formula, symmetry, system, method, result
Hf4ZrCN4, "Imm2, no. 44", under biaxial strain of -2.4% in the (001) plane, LAK, DOS within ~0.2 eV of E_F 0.261 states/eV per atom
NbMo2Si6, "C2/m, no. 12", -, DFT (LDA), DOS within ~0.2 eV of E_F 0.273 states/eV per atom
ordered Sn0.5Ge0.25Si0.25, "Pmm2, no. 25", -, revPBE+D3(BJ), DOS within ~0.2 eV of E_F 0.050 states/eV per atom
Ag3Sn, "Fm-3m, no. 225", -, DFT-PBEsol, DOS within ~0.2 eV of E_F 0.222 states/eV per atom; average v_F 11.53 10⁵ m/s